Task: estimate the r2SCAN+rVV10 result for the (110) surface of tetragonal Au5Sc4La (P4/mmm).
Answer: surface energy 1.3 J/m2

Task: estimate the r2SCAN result for triclinic Mo8BeCa7O32 (P1).
Answer: B_0 73 GPa